DFT results

DFT (r2SCAN) predicts that Si at the Σ3 (111)[1-10] symmetric tilt grain boundary in fcc Ir (substituting for Ir on the boundary plane, one solute atom per 0.77 nm²) (remark: this method missed its lab check) has an E$_{seg}$ relative to a substitutional site in bulk Ir (negative if bound) of -0.12 eV.